Simulation summary

* ZnIr2V in P4/mmm: OFR2 (remark: doubtful: it includes the strain energy of another functional's geometry) formation energy -0.43 eV/atom
* ZrLi2Na2S4 in C2/m: DFT-PBEsol formation energy -1.40 eV/atom
* ZnCo3 in P4/mmm: SOGGA formation energy 0.01 eV/atom
* W2Mo3S6Se4 in Cm, sheet, 1 layer: r²SCAN+D3(BJ) formation energy -0.82 eV/atom
* Ga3PtMg in I4mm: DFT-r2SCAN formation energy -0.44 eV/atom
* Sn2Al3PdMg3 in P-62m: DFT-HSE06 formation energy -0.33 eV/atom
* Sr5N2SeS in Cm: DFT-HSE06 formation energy -1.23 eV/atom
* PtPdGe in P63mc: PET-OMAD-S (machine-learned potential) formation energy -0.49 eV/atom